First-principles data

When MnTiO4 (Cmmm) (element: O, face: (0 1 0)) is calculated with r2SCAN+U, the energy to create one oxygen vacancy on a crystal facet is 0.60 eV. When Sr2InRuO6 (P21/c) (element: O, face: (1 1 -2)) is calculated with DFT (r2SCAN), the energy to create one oxygen vacancy on a crystal facet is 2.55 eV. When CoVO4 (Cmcm) (element: O, u: Co 1.0) is calculated with r2SCAN+U with 1 eV on Co, the energy to create one oxygen vacancy on a crystal facet is 0.76 eV. We ran r2SCAN+U on C4AF (Ca2FeAlO5) (P21/m) (element: O) and found that its energy to create one oxygen vacancy on a crystal facet is 2.28 eV. When Co2Mn4O11 (C2/c) is calculated with r2SCAN+U, the energy to create one oxygen vacancy on a crystal facet is 1.67 eV. When CuFeO(PO4) (Pnma) (element: O) is calculated with r2SCAN+U, the energy to create one oxygen vacancy on a crystal facet is 2.91 eV. When Ca2NiV2O9 (P-1) (element: O) is calculated with r2SCAN+U, the energy to create one oxygen vacancy on a crystal facet is 0.65 eV. When ilmenite-type ZnMnO3 (element: O, face: (1 1 0)) is calculated with r2SCAN+U, the energy to create one oxygen vacancy on a crystal facet is 1.05 eV. We ran DFT (r2SCAN) on Y2Ni2O7 (P-1) and found that its energy to create one oxygen vacancy on a crystal facet is 0.60 eV. When Ni2MoO6 (Pbcn) is calculated with r2SCAN+U, the energy to create one oxygen vacancy on a crystal facet is 0.42 eV. We ran r2SCAN+U on trititanium pentaoxide (Ti3O5) (C2/m) and found that its energy to create one oxygen vacancy on a crystal facet is 5.35 eV. We ran r2SCAN+U on BiFeO4 (Pmc21) and found that its energy to create one oxygen vacancy on a crystal facet is 0.78 eV. We ran r2SCAN+U on ZnFe7O12 (P-1) (element: O, face: (1 0 0)) and found that its energy to create one oxygen vacancy on a crystal facet is 0.90 eV. When MnSnO4 (Cmmm) (element: O) is calculated with r2SCAN+U, the energy to create one oxygen vacancy on a crystal facet is 0.67 eV. When Sr2FeScO5 (Pmc21) (element: O) is calculated with r2SCAN+U, the energy to create one oxygen vacancy on a crystal facet is 3.70 eV. When Fe13O20 (P21/c) (element: O) is calculated with DFT (r2SCAN), the energy to create one oxygen vacancy on a crystal facet is 2.46 eV. We ran r2SCAN+U on Ca2FeGaO6 (P21/c) (element: O) and found that its energy to create one oxygen vacancy on a crystal facet is -0.74 eV. When Li4Ni5O12 (C2/c) (element: O) is calculated with r2SCAN+U, the energy to create one oxygen vacancy on a crystal facet is 0.39 eV. We ran r2SCAN+U on MnV2O7 (Pa-3) (element: O) and found that its energy to create one oxygen vacancy on a crystal facet is -0.40 eV. When Mg3NiO4 (Pm-3m) is calculated with r2SCAN+U, the energy to create one oxygen vacancy on a crystal facet is 5.70 eV. We ran r2SCAN+U on NiMo2O7 (P21212) (element: O) and found that its energy to create one oxygen vacancy on a crystal facet is 2.75 eV. We ran r2SCAN+U on Ba4AgMo5O20 (P-1) (element: O) and found that its energy to create one oxygen vacancy on a crystal facet is -0.11 eV. When Sm2MnScO6 (P21/c) (element: O, face: (1 1 -2)) is calculated with r2SCAN+U, the energy to create one oxygen vacancy on a crystal facet is 3.25 eV. When Sr4NiO6 (R-3c) (element: O, face: (1 1 0)) is calculated with DFT (r2SCAN), the energy to create one oxygen vacancy on a crystal facet is 1.82 eV.